In2Al3As4Sb (R3m) by DFT (PBE) (remark: without LO-TO splitting) -> ω_max(Γ) 359 cm⁻¹